{"formula": "bare TiN (100) substrate", "case": "surface N atom (bonded to 5 Ti, and to Hf of the adsorbate; level with the adsorbate-free surface's top heavy atom) beside intact adsorbed HfF4, coverage 0.86 per nm²", "xc": "r2SCAN on r2SCAN+rVV10 geometries", "Q_Bader of N (ground state) [e]": -1.77, "Bader charge of N with the core hole (hole charge included) [e]": -1.48}
{"formula": "bare Pt(111)", "case": "reaction MoCl5 → MoCl4* + Cl* at a full inhibitor layer of ethanol (bound by EtOH → C2H5O* + ½ H2; 4.2 per nm²), 1.67 nm² cell", "xc": "r2SCAN+rVV10", "remark": "not checked against measurements; from a constrained structure, not a true saddle; the reference layer relaxed to a lower form", "ΔE‡ relative to the separated reactants [eV]": -1.05, "energy barrier with respect to the adsorbed state [eV]": 0.45, "ΔE‡ shift of the TS level by the inhibitor (inhibited − uninhibited, best site on each) [eV]": 2.06}